Calculated properties

HfSnSiGeO₈ (#44); HSE06@PBE; calculated band gap 3.81 eV
PbCdS₂ (#166), (101̄0) face, film thickness 6.9 Å; SCAN; ionization potential 5.73 eV
L10 NiCu, (110) face, film thickness 10.5 Å; LDA (remark: doubtful: it includes the strain energy of another functional's geometry); surface energy 2.50 J/m²
ordered Ba₀.₅Sr₁.₅S₃ (#44); PBEsol (remark: doubtful); mean electron effective mass 0.58 electron masses
Ba₂TaSnO₆ (#123), substitutional K on the Ba site, doped with 25% potassium; LDA; density of states within about 0.4 eV of the Fermi level 0.077 states/eV per atom
In2Ga2AsSb3 (P1), neutral Sb vacancy (site 3 of 3), 32-atom cell; r2SCAN+D4; calculated gap between filled and empty levels 0.000 eV
beta-iron monoboride (#62), (010) face, film thickness 4.4 Å; r2SCAN; net magnetic moment 1.05 μB per atom
CaTlScN₂ (#160), (112̄0) face, film thickness 6.8 Å; PET-OMAD-S (machine-learned potential); surface energy 1.31 J/m²
Ruddlesden-Popper strontium orthotitanate (#139), (001) face, film thickness 12.5 Å; WC; ionization potential 3.59 eV
Ba₂SrCdGe₄Si (#8); r2SCAN (remark: doubtful: it includes the strain energy of another functional's geometry); formation energy -0.46 eV per atom
GeSb₂Se₂Te₂ (#160), neutral vacancy on the Se sublattice (next to 3 Sb), relative to the pure elements, supercell of 28 atoms; PBE (remark: doubtful: it includes the strain energy of another functional's geometry); formation energy 1.30 eV
bronze-phase titania, substitutional N on the O site (site 3 of 4), doped with 12.5% nitrogen; HSE06; calculated gap between filled and empty levels 1.819 eV; net spin moment of the cell 1 μB; largest spin moment on one atom 0.607 μB